Simulation summary

1. bare Cu(110), reaction H2 → H* + H*, 1.08 nm² cell: r2SCAN+rVV10 H-H distance at the transition state (a bond that the reaction breaks) 1.34 Å, lower bound on the transition state's imaginary frequency 1124 cm-1, zero-point correction to the transition-state energy (relative to the separated reactants) 0.00 eV
2. clean Rh(111), O atom (bonded to 3 Rh of the surface) of reacted RuO4 (split into O3Ru (on Rh) and O (on Rh)), coverage 1.01 per nm²: RPBE ΔSCF on r2SCAN+rVV10 geometries (remark: not checked against measurements; other products may be lower) core-level O 1s binding-energy shift (relative to O bonded to Ru in gaseous RuO4, after adding the adsorbate-free surface's work function) -4.21 eV
3. a free-standing (101) film of 12 cation layers cut from monoclinic (P21/c) HfO2, bare: one-shot HSE06 on r2SCAN+rVV10 orbitals and geometries (remark: this method missed its lab check; the k-mesh can miss a band edge) ionisation energy (from the bulk band edge, mean of both faces) 7.00 eV
4. 3-layer stack of WSi2N4 in AbBcBbA BcCaCcB CbBaBbC stacking, sites lettered from the bottom, anions in capitals: r2SCAN+rVV10 (remark: not checked against measurements) computed band gap 2.11 eV
5. In-Ga-Zn oxide (amorphous, 2:1:1 metal atomic ratio), Ga atom (neighbours O at 1.80, 1.90 and 1.98 Å; nearest metal In at 2.99 Å; 1.69 Å from the defect) with the most spin in its sphere at an O vacancy holding one H (charge 0; as H on metal; the missing O was bonded to 3 In and 1 Zn; nearest metals Ga at 1.7 Å, In at 1.8 Å, In at 2.3 Å, Zn at 2.9 Å and In at 3.6 Å): HSE06 on r2SCAN geometries (remark: a learned potential made the glass; this form is never the stable one in HSE06) net s spin on the atom (in its PAW sphere) 0.124 electrons, net p spin on the atom (in its PAW sphere) 0.107 electrons, net d spin on the atom (in its PAW sphere) 0.005 electrons
6. the reaction Ti(NH2)I3* → Ti(HI)(NH)I2* on N/Ti-terminated TiN(100): rev-vdW-DF2 (remark: this method missed its lab check) activation barrier from the adsorbed reactant 2.46 eV
7. Al-Nb co-doped m-HfO2 (P21/c), 6.25 cat% Al and 6.25 cat% Nb, clamped to the polar phase's (001) plane at 0% biaxial strain, in its own lowest orientation, one quasi-random Hf28Al2Nb2O64 cell: r2SCAN+rVV10 effective coordination number of Al 5.3, mean bond length of Al 1.947 Å, effective coordination number of Hf 6.7, mean bond length of Hf 2.123 Å, effective coordination number of Nb 6.5, mean bond length of Nb 2.040 Å
8. a-In-Ga-Zn-O (In:Ga:Zn = 1:1:2) containing an O_i defect, at a site where it rests at charge 0 as a peroxide ion, with O bonded to Ga at 1.90 Å, In at 2.47 Å, and O bonded to Ga at 1.89 Å, Zn at 2.03 Å: r2SCAN meta-GGA (remark: a learned potential made the glass; not checked against measurements, and a related check on crystals missed; a single hole may be bound too weakly; one site in one model; includes a lasting rearrangement of the glass; a lower form of another sort isn't counted) transition level below conduction band (-1/-2) 1.15 eV, transition level above valence band (-1/-2) 0.27 eV
9. an isolated pair of neutral Be and Pb atoms, lowest electronic state found, spin-unrestricted: scalar-relativistic MP2 (remark: unlike r2SCAN's) net number of unpaired spins (0.6 Å apart) 0.00
10. 2×1 reconstruction of the Si0.5Ge0.5 (100) surface terminated with one chlorine per dimerized atom, reaction B2H6 → B2H5* + H*, 1.22 nm² cell: ωB97M-V//r2SCAN+rVV10 (remark: r2SCAN+rVV10 missed its lab check on barriers; a lower path may exist; one random arrangement of the alloy) activation barrier (from the adsorbed state) 2.21 eV, transition-state energy (relative to the separated reactants) 2.00 eV
11. polar orthorhombic (Pca21) HfO2 with La on 3.12% of the cation sites, Al on 3.12% of the cation sites and compensating vacancies on 1.56% of the O sites, stress-free, one quasi-random Hf30LaAlO63 cell: r2SCAN+rVV10 mean static permittivity (at fixed strain) 21.3, static permittivity along the long axis a (at fixed strain) 19.5, static permittivity along b (at fixed strain) 21.9, static permittivity along the polar axis c (at fixed strain) 22.5
12. bare InP(110) surface, reaction Si (adatom) + In (top layer) → Si (top layer) + In (adatom) (an adatom's exchange into the top layer), 1.47 nm² cell: r2SCAN+rVV10 (remark: not checked against measurements) activation barrier 0.49 eV, reverse barrier 1.74 eV
13. Q³ α-cristobalite SiO2(101) surface (4.9 SiOH nm⁻²), band of the O-H stretch of OH bonded to Si (2 modes per cell) at the reacting site before the step O-H* + Mo(NtBu)2(NMe2)2 → O-Mo(NtBu)2(NMe2)* + HNMe2, 1.6 nm² cell: r2SCAN+rVV10 (remark: such values missed their lab check in r2SCAN+rVV10) harmonic wavenumber (intensity-weighted mean) 3773 cm-1, anharmonic wavenumber (Morse estimate) 3582 cm-1, harmonic wavenumber with D in place of H 2748 cm-1
14. clean NiSi(010) (Pnma setting, b the shortest axis), surface Si atom (bonded to 4 Ni and Si, and to O of the adsorbate; 0.1 Å above the adsorbate-free surface's top heavy atom) beside intact adsorbed CO2, coverage 0.89 per nm²: RPBE ΔSCF on r2SCAN+rVV10 geometries (remark: its lab check passed, but had no case like this; the thin slab distorts; the surface is metastable, as it has a lower form) core-level Si 2p3/2 binding energy (from the Fermi level, calibrated to one measured line) 99.96 eV, core-level Si 2p3/2 binding-energy shift (relative to the substrate's own line) 0.28 eV
15. one Y atom on free-standing monolayer h-BN with a four-atom hole (one N and its three neighbours) whose 6 rim atoms each carry one H: r2SCAN+rVV10 (remark: this method missed its lab check) binding energy (at its deepest site, against the free atom, positive if bound) 0.67 eV, energy relative to the free atom (at the transition state for passing through) 0.15 eV, energy relative to bulk Y (at its deepest site) 3.66 eV, energy relative to bulk Y (at the transition state for passing through) 4.48 eV, energy relative to an adatom on the pristine sheet (at its deepest site) -0.06 eV, energy relative to an adatom on the pristine sheet (at the transition state for passing through) 0.76 eV
16. Ta((CH3)3CN)(CH3NCH2)(N(CH3)2)2 adsorbed on N-terminated ε-TaN(10-11): rev-vdW-DF2 shortest bond from adsorbate Ta to surface N 2.05 Å, shortest bond from adsorbate Ta to surface Ta 3.26 Å, shortest bond from adsorbate C to surface Ta 2.30 Å, shortest bond from adsorbate N to surface Ta 2.17 Å, longest Ta-N bond length within the adsorbate 2.42 Å, longest C-N bond length within the adsorbate 1.49 Å